First-principles data

r²SCAN+D4+SOC predicts that a neutral missing S atom (site 4 of 5) in monoclinic Cd$_8$S$_5$Te$_3$ in No. 8 (32-site supercell, all Δμ = 0 relative to the elemental phases) (remark: doubtful: it includes the strain energy of another functional's geometry) has an E$_{form}$ of 3.21 eV. r2SCAN meta-GGA gives a neutral missing Zn atom (site 2 of 2) in tetragonal MgIr$_4$Zn$_2$Ga in No. 123 (32-site supercell, all Δμ = 0 relative to the elemental phases) an E$_{form}$ of 3.47 eV.